DFT results

Within OFR2, BaWO4 in Cmcm is found to have a volume per atom of 14.0 Å^3/atom.